First-principles data

[r2SCAN] Chevrel phase EuMo6S8 (remark: the magnetic order is undecided): largest atomic moment = 6.64 μB, magnetisation = 0.25 T, size of the spin polarisation at Fermi level = 34 %, lead of parallel spins over the best other order = 3 meV per magnetic atom
[r2SCAN] Gd2O2(OH)Cl (space group Pm, #6): largest atomic moment = 6.86 μB, magnetisation = 0.00 T, lead of parallel spins over the best other order = -4 meV per magnetic atom